First-principles data

monoclinic HfO2 in P21/c, Si on Hf's site next to Ta on Hf's site, charge 0, spin 1/2, about C1 symmetry, nucleus: Hf with 7 O at 2.04 to 2.24 Å, 3.46 Å from the atom with the most spin by DD-PBE0 on HSE06 geometries (remark: hardly checked against measurements for such a metal; the isotropic part lacks core polarization) → A_iso(¹⁷⁷Hf) 14.7 MHz, axial part (A∥ − A_iso)/2 of the ¹⁷⁷Hf hyperfine tensor 1.03 MHz